Calculated properties

* Si(111), with one F on each top Si atom, etch step (*Si)3SiF + H2O(g) → (*Si)3Si(OH) + HF(g) (H2O replacing F), 1.15 nm² cell: HSE06-D3(BJ)//r2SCAN+rVV10 with a ωB97M-V cluster correction (remark: not checked against measurements) reactant adsorption energy (negative if bound) -0.22 eV, reaction energy ΔEr (free reactants → free products) 0.25 eV, energy of the adsorbed products relative to the separated reactants 0.08 eV, desorption energy of the gas-phase product 0.17 eV
* bare C-type (bixbyite) In2O3(111), etch step CF4(g) → CF3 (on 1 O) + F (on 2 In) (CF4 breaking its C-F bond), 1.78 nm² cell: r2SCAN+rVV10 scissile F–C bond length in the transition structure 1.92 Å, lower limit for the imaginary reaction-coordinate frequency of the activated complex 348 1/cm
* amorphous InGaZnO4, O atom (bonded to 4 Zn; 3.55 Å from the defect) at interstitial H (charge -1; as a hydroxyl; nearest metals Zn at 2.5 Å, Zn at 2.6 Å, In at 2.6 Å, In at 2.8 Å and Ga at 2.9 Å): HSE06 on r2SCAN geometries (remark: such values missed their lab check; a learned potential made the glass; metals trap two of the electrons, and in HSE06 such forms are almost never as stable as charge +1; includes a lasting rearrangement of the glass) C_Q(¹⁷O) 2.72 MHz
* reactant complex (RC) for MoCl5 + HOSiH2OSiH2OH → Mo(OSiH2OSiH2OH)Cl4 + HCl in the gas phase, doublet; second reactant: a molecular model of a pair of neighbouring silanols; surface modeled: silica: PW6B95-D3(BJ)//ωB97X-D3(BJ) (remark: not checked against measurements) H(298 K) − ΣH(free reactants, 298 K) -69.1 kJ mol⁻¹